First-principles data

LAK on r2SCAN+rVV10 geometries run on 2H-MoS2 (P63/mmc) with Ta on 3.12% of the Mo sites (5.8×10²⁰ cm⁻³), bulk layered crystal, periodic array of neutral dopants, at the undoped r2SCAN+rVV10 lattice, no spin-orbit coupling (remark: not checked against measurements) finished: height of the K conduction valley above the conduction band minimum, undoped host = 0.038 eV, doping-induced change in the energy of the K electron valley above the conduction band edge = 0.006 eV
LAK on r2SCAN+rVV10 geometries run on Te-site-doped 2H-MoTe2 (P63/mmc) with an atomic ratio Se/(Te + Se) of 2.08% (5.4×10²⁰ cm⁻³), ordered uncharged dopants in a bulk layered crystal, r2SCAN+rVV10-optimized lattice of the undoped material, spin-orbit effects ignored (remark: not checked against measurements) finished: height of the K conduction valley above the conduction band minimum, undoped host = 0.172 eV, doping-induced change in the energy of the K electron valley above the conduction band edge = -0.018 eV, E_VBM − Ev(K) in the undoped host = 0.025 eV, Δ(E_VBM − E_K) of the valence valley at K on doping = 0.015 eV